Simulation summary

r2SCAN meta-GGA gives C2OTi6 in P42/mnm a ρ(300 K) for 8 nm × 8 nm wire (r2SCAN, SOC-corrected where applicable) of 37.7 micro-ohm cm, a Drude relaxation time at room temperature (r2SCAN, with any spin-orbit correction) of 12.9 fs, a Ziman resistivity ρe-ph at T = 77 K (r²SCAN plus SOC correction, if any) of 2.96 micro-ohm cm, a r2SCAN plasma energy including any spin-orbit correction of 3.09 eV, a (1/ρ)(dρ/dT) of the phonon-limited resistivity at room temperature in r2SCAN with any SOC correction of 0.434 % per K and a ρ_max/ρ_min over directions (r2SCAN, SOC-corrected where applicable) of 1.84.
r2SCAN meta-GGA gives AgNa3 in Pmmn an enthalpy of formation of 0.04 eV per atom.
r2SCAN+rVV10 predicts that Hf6C5 in C2/m has a net magnetization of 0.00 μB per atom.
phonons alone in PBEsol, with the spins held in order, at 300 K gives Fe4MnTi in F-43m an electronic mean free path ℓ (300 K, phonon scattering only) of 5.6 nm and an intrinsic (phonon-limited) resistivity ρ at room temperature of 22.34 micro-ohm cm.
Boltzmann equation in r2SCAN+D4 predicts that GeSSe in P21/c has a wave-like tunneling fraction of the lattice thermal conductivity at room temperature from the Boltzmann transport equation with r2SCAN of 4.22 %, a BTE-calculated mean phonon thermal conductivity κph at room temperature using the r²SCAN functional of 1.75 W m-1 K-1, a mean phonon Γ/ω (r2SCAN+vdW, 300 K) of 1.4 %, a worst-direction phonon thermal conductivity kph at room temperature (Boltzmann transport, r2SCAN) of 0.58 W m-1 K-1 and a ratio of the largest to the smallest principal lattice thermal conductivity at room temperature in r2SCAN with van der Waals interactions of 5.45.
r2SCAN meta-GGA predicts that CMo2PrSi2 in P4/mmm has a ρ of 6.86 g/cm³, a formation energy ΔEcp relative to the most competing phases of 0 meV per atom and a D(EF) of 0.46 per eV per atom.
isotropic Eliashberg theory in r2SCAN gives GeN2Sc3 in P63/mmc a superconducting critical temperature Tc from the isotropic Eliashberg equations of 0.2 K.
r2SCAN meta-GGA gives BeMgP4Sn2 in I-4 a ρ of 3.67 g/cm³ and a cohesive energy Ec of 3.52 eV per atom.
r2SCAN meta-GGA gives CrB-type ScSi in Cmcm (spin-orbit: if heavy) a ρ(300 K) for 8 nm × 8 nm wire (r2SCAN, SOC-corrected where applicable) of 13.5 micro-ohm cm.
r2SCAN meta-GGA gives Cu6NbS8Ta in P-4m2 a ρ of 4.58 g/cm³, a formation energy ΔEcp relative to the most competing phases of 0 meV per atom and a cohesive energy Ec of 4.56 eV per atom.
G0W0 from r2SCAN predicts that BaO9Sn3Sr2 in C2 has a theoretical G0W0 direct quasiparticle gap of 3.86 eV.
r2SCAN+rVV10 gives a (010)-oriented InS3Y surface in Cmc21 a surface energy per unit area of 0.14 J/m².